Calculated properties

We ran r2SCAN-D4//ωB97X-D3(BJ) on the gas-phase dissociative ionization e⁻ + Te(NMe2)(OH) → Te(NMe2) + OH⁺ + 2 e⁻ (remark: not checked against measurements) and found that its thermochemical threshold energy at 0 K is 15.58 eV.
When the gas-phase dissociative ionization e⁻ + GeH3(NHMe) → GeH3⁺ + NHMe + 2 e⁻ is calculated with CCSD(T)//ωB97X-D3(BJ) (remark: not checked against measurements), the thermochemical threshold energy at 0 K is 11.28 eV.
We ran CCSD(T)//ωB97X-D3(BJ) on the gas-phase dissociative ionization e⁻ + Ti(OtBu) → Ti + OtBu⁺ (rearranged) + 2 e⁻ (remark: not checked against measurements; a ground state's spin is unsure; spin-contaminated) and found that its thermochemical threshold energy at 0 K is 10.15 eV.
We ran ωB97M-V//ωB97X-D3(BJ) on the gas-phase ion-pair formation e⁻ + GeCl2(NHMe2) → GeCl2⁻ + HNMe2⁺ + e⁻ (remark: not checked against measurements) and found that its thermochemical threshold energy at 0 K is 7.91 eV.
We ran PBE0-D3(BJ)//ωB97X-D3(BJ) on the gas-phase reaction e + RuOBr$_4$ → RuOBr$_3$ + Br⁺ + 2e (remark: not checked against measurements) and found that its thermochemical threshold energy at 0 K is 12.87 eV.
We ran CCSD(T)//ωB97X-D3(BJ) on gas-phase TeCl⁺ production via e⁻ + Te(CF$_3$)Cl → TeCl⁺ + CF$_3$ + 2e⁻ (remark: not checked against measurements) and found that its thermochemical threshold energy at 0 K is 10.92 eV.
When dissociative electron attachment to gas-phase SnHBr$_3$ yielding Br⁻ and SnHBr$_2$ is calculated with ωB97M-V//ωB97X-D3(BJ) (remark: not checked against measurements), the thermochemical threshold energy at 0 K is -0.15 eV.
When the gas-phase electron-impact dissociative ionization SnCl + e⁻ → Cl⁺ + Sn + 2e⁻ is calculated with ωB97M-V//ωB97X-D3(BJ) (remark: not checked against measurements; an atom's spin-orbit lowering may be too small), the thermochemical threshold energy at 0 K is 16.87 eV.